Computed values

According to r2SCAN+rVV10, the reaction Si2H6(g) → SiH3* + SiH3* (dissociative adsorption; SiH3 goes to the In atom and SiH3 to the Sb atom) at two bonded surface atoms (bare In and bare Sb) on clean (110) face of InSb (A = 1.80 nm² per surface cell) has a qB(reacting Sb, TS) of -0.45 e and a qB(reacting In, TS) of 0.57 e.